Task: estimate the PBEsol on rescaled r2SCAN geometries (VASP) result for an interstitial argon atom at an extrinsic-type stacking fault lying in the (111) plane of germanium [Fd-3m] (charge 0, relative to its lowest site in the bulk) (remark: not checked against measurements).
Answer: E_site at d = 0.4 Å from the fault center (next to 4 Ge) 0.014 eV and E_site at d = 3.3 Å from the fault center (next to 6 Ge) -1.294 eV

Task: estimate the RPBE on rescaled r2SCAN geometries (VASP) result for P_Ag at the ISF on the (111) plane in silver [Fm-3m] (relative to its site in the bulk) (remark: not checked against measurements).
Answer: site energy at 1.2 Å from the fault center (hexagonal stacking) -0.022 eV and E_seg (cubic stacking, 3.6 Å from the fault midplane) -0.007 eV

Task: estimate the PBEsol on rescaled r2SCAN geometries (VASP) result for the Cu interstitial at a 3SSF(5,3) on (0001) in silicon carbide [P6_3mc] (4H polytype, Zhdanov numbers counted towards the Si face, charge +1, relative to its lowest site in the bulk on the polar fault's lower-energy side) (remark: not checked against measurements; uncertain by about 0.01 eV from the potential step across the fault).
Answer: site energy E_site for a position adjacent to 4 C and offset 2.2 Å from the middle of the fault toward the anion-polar face 0.105 eV and site energy E_site for a position adjacent to 4 C and offset 4.7 Å from the middle of the fault toward the anion-polar face 0.042 eV

Q: What does PBEsol on rescaled r2SCAN geometries (VASP) give for argon interstitial at a coherent twin boundary (CTB) lying on (111) in silicon [Fd-3m] (charge 0, relative to its lowest site in the bulk) (remark: not checked against measurements)?
A: The E_site at d = 0.0 Å from the fault center (next to 6 Si) is -1.593 eV.